3/4-ML F-covered GaN(0001) (ML = one F per top Ga), ligand transfer F* + TiCl4 → Cl* + TiFCl3, which hands Cl to a top Ga atom (originally bonded to 3 N and 3 F), cell area 1.40 nm² | HSE06-D3(BJ)//r2SCAN+rVV10 (remark: not checked against measurements; other bonds change too; the polar slab has an unscreened field) | binding energy of the reactant on the surface before reaction (negative if bound): -2.68 eV | reaction energy at infinite separation of both reactants and products: -0.64 eV | reaction energy from the separated reactants to the adsorbed products, before desorption: -2.21 eV | ΔE_des of the gaseous product: 1.57 eV
clean (10-10) surface of InN, reaction SiH4(g) → SiH3* + H* (dissociative adsorption; SiH3 goes to the In atom and H to the N atom) at two top atoms that face each other across a trough (bare In and bare N), surface supercell of 1.61 nm² | r2SCAN+rVV10 (remark: not checked against measurements) | pre-reaction adsorption energy, negative when bound: -0.47 eV | reaction energy ΔE, separated reactants → product, at the most favorable site found: -2.06 eV
β-ZrF4(100) with one added ZrF4 unit, ligand transfer F* + AlCl(CH3)2 → Cl* + AlF(CH3)2, which hands Cl to the added Zr atom (originally bonded to 6 F; already with 2 Cl in place of as many F), 1.54 nm² cell | r2SCAN+rVV10 (remark: not checked against measurements) | binding energy of the reactant on the surface before reaction (negative if bound): -1.75 eV | reaction energy at infinite separation of both reactants and products: 0.19 eV | reaction energy from the separated reactants to the adsorbed products, before desorption: -0.95 eV | ΔE_des of the gaseous product: 1.14 eV | E_rxn for the most stable form of the surface found, isolated reactants to isolated products: 0.07 eV
Ge(100)-2×1 with the dangling bond of every dimer atom saturated by one H, etch step (*Ge)2(*GeH)Ge(NH2) + HCl(g) → (*Ge)2GeCl(NH2) + *GeH2 (HCl breaking the Ge-Ge dimer bond), in-plane cell area of 1.28 nm² | r2SCAN+rVV10 (remark: not checked against measurements; a proton is already shared or passed in the adsorbed state) | initial-state adsorption energy E_ad (negative for binding): -1.00 eV
2×1-reconstructed Si(100) surface with each dimer atom capped by a single hydrogen atom, reaction Si-H* + SiH2(NHtBu)2 → Si-NHtBu* + SiH3(NHtBu) (ligand's swap with surface hydrogen), simulation cell of area 1.18 nm² | HSE06-D3(BJ)//r2SCAN+rVV10 with a ωB97M-V cluster correction (remark: not checked against measurements) | reactant E_ad (negative for exothermic adsorption): -0.67 eV | energy of reaction ΔE_r (reactants and products both separated): 0.03 eV | reaction energy from isolated reactants to adsorbed products (before desorption): -0.44 eV | volatile by-product desorption energy: 0.47 eV
LiF(100), ligand transfer F* + SnCl4 → Cl* + SnFCl3, which hands Cl to a top Li atom (originally bonded to 5 F), cell area 1.18 nm² | rev-vdW-DF2//r2SCAN+rVV10 (remark: not checked against measurements) | binding energy of the reactant on the surface before reaction (negative if bound): -0.35 eV | reaction energy at infinite separation of both reactants and products: 0.70 eV
α-cristobalite SiO2(101) slab terminated by 4.9 single Si–OH groups per nm² of surface, etch step (*O)2(*S)SiF + H(g) → (*O)2SiHF + *S• (H• breaking the Si-S back bond, from the Si side; S in place of one of the site's O neighbours), in-plane cell area of 1.63 nm² | r2SCAN+rVV10 (remark: not checked against measurements) | initial-state adsorption energy E_ad (negative for binding): -0.08 eV | product energy relative to the separated reactants: 0.15 eV
β-Si3N4(0001) with a mixed termination of 6.0 NH2 nm⁻² and 6.0 NH nm⁻², etch step (*N)2(*NH)SiBr + H2O(g) → (*N)2(*NH)Si(OH) + HBr(g) (H2O replacing Br), in-plane cell area of 1.50 nm² | RPBE//r2SCAN+rVV10 (remark: not checked against measurements) | initial-state adsorption energy E_ad (negative for binding): -0.05 eV | energy of reaction for infinitely separated reactants and products: -0.04 eV | E(separated products) − E(separated reactants) at the best site found: -0.36 eV | reaction energy from separated reactants to adsorbed products: -0.13 eV
pristine bixbyite In2O3(111), etch step SOCl2(g) → Cl (on 2 In) + SOCl (on 1 In and 1 O), with the surface's In-O parted (SOCl2 breaking its S-Cl bond), in-plane cell area of 1.78 nm² | r2SCAN+rVV10 (remark: not checked against measurements) | initial-state adsorption energy E_ad (negative for binding): -1.06 eV | product energy relative to the separated reactants: -2.95 eV
β-PbF2(111) slab, ligand transfer F* + SiHCl(CH3)2 → Cl* + SiHF(CH3)2, which hands Cl to a top Pb atom (originally bonded to 7 F), cell area 1.35 nm² | r2SCAN+rVV10 (remark: not checked against measurements) | binding energy of the reactant on the surface before reaction (negative if bound): -0.48 eV
4H-SiC(11-20):H surface, reaction AlCH3(g) + H* → AlH(CH3)* (insertion in a surface bond) at a surface Si atom, simulation cell of area 1.07 nm² | RPBE//r2SCAN+rVV10 (remark: not checked against measurements) | reactant E_ad (negative for exothermic adsorption): 0.07 eV | reaction energy ΔE (separated reactants → product): -0.60 eV
pristine β-Ga2O3(010), etch step Cl2(g) → Cl (on 1 O) + Cl (on 2 Ga), with the surface's O-Ga formed (Cl2 breaking its Cl-Cl bond), in-plane cell area of 1.37 nm² | rev-vdW-DF2//r2SCAN+rVV10 (remark: not checked against measurements; the surface is metastable, as it has a lower form) | initial-state adsorption energy E_ad (negative for binding): -0.80 eV | product energy relative to the separated reactants: -1.41 eV